According to GLLB-SC, a free-standing 2D crystal of ordered W₀.₅Mo₀.₅S₁.₅Te₀.₅ (+3.2% equibiaxial in-plane strain) has an electron effective mass of 0.35 m_e.